Task: estimate the Boltzmann equation in r²SCAN result for Sc3AlO6 (space group R-3).
Answer: off-diagonal share of the lattice thermal conductivity at 300 K from r2SCAN Boltzmann transport 4.49 %, κ$_L$,max/κ$_L$,min at 300 K (r2SCAN, BTE) 1.13, worst-direction phonon thermal conductivity k$_{ph}$ at 300 K (Boltzmann transport, r2SCAN) 16.11 W/(m·K), r2SCAN average phonon linewidth-to-frequency ratio at 300 K 1.1 % and mean κ$_{lat}$ at T = 300 K obtained by solving the phonon Boltzmann equation with r2SCAN force constants 17.51 W/(m·K)

Task: estimate the r²SCAN result for Gd2W3O12 (space group Pbcn) (remark: without LO-TO splitting).
Answer: highest phonon wavenumber at q = 0 (without LO–TO splitting) 1013 cm-1

Task: estimate the r²SCAN+U result for Mg2MnF6 (space group P-31m).
Answer: E$_f$ -3.53 eV/atom

Task: estimate the strained cells' stresses (r²SCAN) result for ordered CuIn$_{0.5}$Ga$_{0.5}$Te$_2$ (space group #82).
Answer: longitudinal (P-wave) modulus fed into AMSET 84 GPa

Q: What does r²SCAN+U, with HSE06's ε∞ give for Mg$_2$NiNb$_2$O$_8$ (space group #15)?
A: The static dielectric constant is 14.9.

Task: estimate the DD-r²SCANH with spin-orbit coupling result for GaAsO$_4$ (space group #14).
Answer: difference between the lowest direct and fundamental band gaps (E$_{dir}$ − E$_g$) in DD-r2SCANH 0.00 eV

Q: What does r²SCAN give for Tb$_2$InGe$_2$ (space group #127)?
A: The E$_f$ is -0.83 eV/atom.

Task: estimate the r²SCAN result for Li$_2$Pd$_3$Au$_7$ (space group #69).
Answer: net spin moment 0.00 μ_B/atom